DFT results

Formula & Space group & System & Functional & Result \\
\hline
CuGdKI$_5$ & C2/c & - & r²SCAN+rVV10 & ρ$_{calc}$ 4.67 g cm⁻³; energy relative to competing phases 56 meV atom⁻¹; cohesion energy 3.30 eV atom⁻¹ \\
ZrHfO$_4$ & Pm & - & DFT-HSE06 & calculated minimum direct energy gap 5.58 eV \\
ThCs$_2$I$_3$Cl$_3$ & P3 & - & DFT-r2SCAN & mean atomic volume 43.9 Å³ per atom \\
SrSiO3 & Pm-3m & no spin & DFT-PBE & modulus of rigidity (G) 144 GPa; modulus of elasticity 349 GPa \\